Calculated properties

Calculations on the reaction Si-H* + SiH2Me2 → Si-SiHMe2* + H2 (ligand exchange on a hydrogen-ended surface) on Si(100)-(2×1) with a monolayer of hydrogen (one H on every dimerized Si) (1.18 nm² cell) with HSE06-D3(BJ)//r²SCAN+rVV10 (remark: not checked against measurements) yield a binding energy of the reactant to the surface (negative if bound) of -0.40 eV, a reaction energy with reactants and products at infinite separation of -0.39 eV, an energy change on going from infinitely separated reactants to surface-bound products, before any desorb of -0.43 eV and a desorption energy E_des of the gaseous product of 0.04 eV. With RPBE//r²SCAN+rVV10, we obtain for the reaction H2(g) + Cl* → H* + HCl(g) (exchange with a surface group; the molecule's H atom bonds to the surface group's Cl atom, and the rest of the molecule stays on the surface) at a surface Ga atom on otherwise adsorbate-free GaN(101̄0) surface (a neighbouring N bears H, 1.32 nm² cell) (remark: not checked against measurements) an E_ads of the unreacted molecule (negative = bound) of 0.06 eV and an energy of the separated products relative to the separated reactants of 0.94 eV. With r²SCAN+rVV10, we obtain for the reaction O-H* + BMe3 → O-BMe2* + CH4 (first ligand exchange) on hydroxylated α-phase Al₂O₃(0001) at 15.3 bridging OH per nm² (1.37 nm² cell) (remark: not checked against measurements) a binding energy of the reactant to the surface (negative if bound) of -0.54 eV, a reaction energy with reactants and products at infinite separation of -1.28 eV, an energy change on going from infinitely separated reactants to surface-bound products, before any desorb of -1.48 eV and a desorption energy E_des of the gaseous product of 0.20 eV. Calculations on the ligand transfer F* + Si(CH3)3(NMe2) → NMe2* + SiF(CH3)3, which hands NMe2 to a top Al atom (originally bonded to 5 F) on α-AlF₃(011̄2), 5c site (1.92 nm² cell) with r²SCAN+rVV10 (remark: not checked against measurements) yield an adsorption energy E_ads prior to reaction, with negative values for exothermic adsorption of -1.56 eV, an E(adsorbed products) − E(separated reactants) of -0.65 eV and a ΔE_rxn (separated reactants → separated products, lowest-energy surface configuration found) of 0.11 eV. With ωB97M-V//r²SCAN+rVV10 with a CCSD(T) cluster correction, we obtain for the ligand transfer F* + Ga(CH3)3 → CH3* + GaF(CH3)2, which hands CH3 to a top Si atom (originally bonded to 3 O and 1 F) on amorphous SiO₂ (4.1 F nm⁻²) (1.45 nm² cell) (remark: not checked against measurements; one patch of a glass that a learned potential made; the surface is metastable, as it has a lower form) an adsorption energy E_ads prior to reaction, with negative values for exothermic adsorption of -0.61 eV, a ΔE (separated reactants → separated products) of 0.16 eV, an E(adsorbed products) − E(separated reactants) of -0.40 eV and a desorption energy (E_des) of the gas-phase product of 0.56 eV. With HSE06-D3(BJ)//r²SCAN+rVV10, we obtain for the etch step (*Ge)GeF3 + H2O(g) → *GeH + GeF3(OH)(g) (H2O breaking the last Ge-Ge back bond) on Ge(111) surface with each topmost Ge atom bonded to one H atom (1.25 nm² cell) (remark: not checked against measurements) an adsorption energy ΔE_ads of the unreacted species (more negative = more strongly bound) of -0.27 eV, a ΔE_rxn with reactants and products at infinite separation of 0.80 eV, a final-state energy relative to the separated reactants (products still adsorbed) of 0.50 eV and a desorption energy of the gas-phase product of 0.30 eV. Calculations on the reaction O-H* + SnBr4 → O-SnBr3* + HBr (first ligand exchange) on hydroxylated cubic bixbyite In₂O₃(111) with 3.4 bridging OH groups per nm² (1.78 nm² cell) with rev-vdW-DF2//r²SCAN+rVV10 (remark: not checked against measurements) yield an E_ads of the unreacted molecule (negative = bound) of -1.36 eV, an energy of the separated products relative to the separated reactants of 0.19 eV, a reaction energy at the most stable site found, from separated reactants to separated products of -0.22 eV, a reaction energy excluding product desorption (separated reactants to adsorbed products) of -0.27 eV and an E_des of the gaseous product of 0.46 eV. Calculations on the etch step H(g) → H (on the site's neighbour N), with the surface's Si-N parted (the first reaction of H• near the Si-N back bond of (*N)2SiF2; once the site has reacted with 1 HF) on non-crystalline Si₃N₄ with areal densities of 4.3 fluorine atoms/nm² and 4.3 NH groups/nm² (near the site: one N that starts bonded to Si at 1.72, Si at 1.74 and Si at 1.77 Å, 1.16 nm² cell) with RPBE//r²SCAN+rVV10 (remark: not checked against measurements; one patch of a glass that a learned potential made; one site of one small amorphous model; the surface is metastable, as it has a lower form) yield an adsorption energy ΔE_ads of the unreacted species (more negative = more strongly bound) of 0.09 eV. With RPBE//r²SCAN+rVV10, we obtain for the reaction O-H* + WF6 → O-WF5* + HF (first ligand exchange) on hydroxylated m-ZrO₂(001) slab carrying 7.5 bridging OH groups per square nanometre (1.07 nm² cell) (remark: not checked against measurements) a binding energy of the reactant to the surface (negative if bound) of 0.28 eV, a reaction energy with reactants and products at infinite separation of 0.08 eV, an energy change on going from infinitely separated reactants to surface-bound products, before any desorb of -0.12 eV and a desorption energy E_des of the gaseous product of 0.21 eV. With r²SCAN+rVV10, we obtain for the reaction O-H* + ZrCl4 → O-ZrCl3* + HCl (first ligand exchange) on hydroxylated wurtzite ZnO(0001), OH_br density = 5.6 nm⁻² (br = bridging) (1.08 nm² cell) (remark: not checked against measurements; a more strongly bound state lies off this path; the polar slab has an unscreened field) an E_ads of the unreacted molecule (negative = bound) of -3.53 eV. Calculations on the reaction GaCH3(g) + H* → GaH(CH3)* (insertion in a surface bond) at a surface N atom on H-covered AlN(000-1) (H on three top atoms in four, 1.00 nm² cell) with r²SCAN+rVV10 (remark: not checked against measurements) yield an E_ads of the unreacted molecule (negative = bound) of -1.29 eV and an E(product) − E(separated reactants) of -1.62 eV. With RPBE//r²SCAN+rVV10, we obtain for the ligand transfer F* + Si(CH3)3(OCH3) → OCH3* + SiF(CH3)3, which hands OCH3 to a top Li atom (originally bonded to 5 F) on (100)-oriented LiF surface (1.18 nm² cell) (remark: not checked against measurements) an adsorption energy E_ads prior to reaction, with negative values for exothermic adsorption of 0.30 eV and a ΔE_rxn (separated reactants → separated products, lowest-energy surface configuration found) of 0.65 eV. Calculations on the etch step (*Si)SiF3 + F2(g) → *SiF + SiF4(g) (F2 breaking the last Si-Si back bond; once the site has reacted with 2 F2) on Si0.5Ge0.5(100)-(2×1), with one F on each dimer atom (at a site where one Si atom starts bonded to F at 1.56, F at 1.59, F at 1.60, Si at 2.34 Å, 1.22 nm² cell) with r²SCAN+rVV10 (remark: not checked against measurements; one random arrangement of the alloy) yield an adsorption energy E_ads prior to reaction, with negative values for exothermic adsorption of -0.23 eV. Calculations on the reaction O-H* + SiH2Cl2 → O-SiH2Cl* + HCl (first ligand exchange) on hydroxylated β-phase Ga₂O₃(010) surface, with terminal and bridging OH densities of 5.8 and 5.8 nm⁻² (1.37 nm² cell) with HSE06-D3(BJ)//r²SCAN+rVV10 (remark: not checked against measurements; includes a rearrangement of the surface; other bonds change too) yield a binding energy of the reactant to the surface (negative if bound) of -1.06 eV. With RPBE//r²SCAN+rVV10, we obtain for the reaction O-H* + SnBr4 → O-SnBr3* + HBr (first ligand exchange) on hydroxylated m-HfO₂(1̄11) (2.3 terminal OH nm⁻², 2.3 bridging OH nm⁻²) (1.31 nm² cell) (remark: not checked against measurements) a binding energy of the reactant to the surface (negative if bound) of 0.08 eV, a reaction energy with reactants and products at infinite separation of 1.16 eV, a reaction energy from separated reactants to separated products at the most favorable site found of 0.81 eV, an energy change on going from infinitely separated reactants to surface-bound products, before any desorb of 1.15 eV and a desorption energy E_des of the gaseous product of 0.01 eV. Calculations on the reaction GeH4(g) + Cl* → GeH3* + HCl(g) (exchange with a surface group; the two bonds swap partners) at a surface Sn atom next to Ge on Cl/Ge(001)-(2×1) (2.56 nm² cell) with rev-vdW-DF2//r²SCAN+rVV10 (remark: not checked against measurements) yield an E_ads of the unreacted molecule (negative = bound) of -0.13 eV, an energy of the separated products relative to the separated reactants of -0.01 eV, a reaction energy excluding product desorption (separated reactants to adsorbed products) of -0.06 eV and an E_des of the gaseous product of 0.05 eV.